r²SCAN gives orthorhombic SnMgSr in Pnma, orthorhombic a ΔH_f of -0.67 eV per atom.

r2SCAN+rVV10 gives triclinic WMoO6 in P-1, triclinic a ΔH_f of -2.18 eV per atom.

GGA-PBEsol gives tetragonal IrCaP in I41md, tetragonal a ΔH_f of -0.94 eV per atom.

MACE-MPA-0 (machine-learned potential) predicts that Rh2NiGa3 in P4/mmm has a ΔH_f of -0.58 eV per atom.